First-principles data

| Formula | Symmetry | System | Functional | Bulk modulus B [GPa] | lab value |
|---|---|---|---|---|---|
| RbH | Pm-3m | - | DFT (r2SCAN) | 15 | bulk modulus = 18.4 GPa (8-coordinate, high-pressure phase) |
| tetragonal lanthanum thorium lead carbide La2Th4Pb2C | I4/mmm, #139 | - | r²SCAN+rVV10 | 60 | - |
| TmIr3B | Pm-3m | - | DFT (PBE) | 227 | - |
| Zr3Be4As | R-3m | - | r²SCAN+rVV10 | 127 | - |
| orthorhombic Ni5Ga3 intermetallic | Pbam, #55 | treated as non-magnetic | DFT (r2SCAN) | 188 | - |
| TiCdB | P63/mmc | - | DFT (r2SCAN) | 123 | - |
| orthorhombic europium gold germanide EuAuGe | Imm2, #44 | - | DFT (r2SCAN) | 72 | - |
| cubic Dy3Au8In5 intermetallic | Pm-3m, #221 | - | DFT (PBE) | 80 | - |
| monoclinic cobalt palladium antimonide CoPdSb4 | P2/m, #10 | - | DFT (r2SCAN) | 100 | - |
| cubic Cs2AgAu intermetallic | Fm-3m, #225 | - | r²SCAN+rVV10 | 14 | - |
| trigonal In2SbPo2 | P-3m1, #164 | - | r²SCAN+rVV10 | 23 | - |
| cubic Sc3SiN | Pm-3m, #221 | - | DFT (r2SCAN) | 125 | - |
| orthorhombic lanthanum vanadium oxide La3V4O12 | Pmm2, #25 | - | DFT (PBE) | 185 | - |
| cubic CrMn intermetallic | Pm-3m, #221 | - | DFT (r2SCAN) | 86 | - |
| tetragonal samarium nickel germanide SmNi2Ge2 | I4/mmm, #139 | - | DFT (PBE) | 116 | - |
| hexagonal Ni2Be5 intermetallic | P6/mmm, #191 | - | DFT (r2SCAN) | 163 | - |
| rhombohedral Sc2Be17 intermetallic | R-3m, #166 | - | DFT (PBE) | 114 | - |
| trigonal CdSi5P5Cl2 | P3m1, #156 | - | r²SCAN+rVV10 | 38 | - |
| BeMnO3 | C2/m | - | r²SCAN+U | 200 | - |
| VO(PO4) | P4/n | - | r²SCAN+rVV10 | 56 | - |
| orthorhombic Y3Ir4Ga4 intermetallic | Immm, #71 | - | DFT (PBE) | 124 | - |
| tetragonal lutetium nickel aluminum silicide LuNiAlSi2 | I-4m2, #119 | - | DFT (r2SCAN) | 128 | - |
| chalcopyrite CdSnAs2 | - | - | r²SCAN+rVV10 | 58 | - |
| CrMoN2 | R3m | - | DFT (r2SCAN) | 286 | - |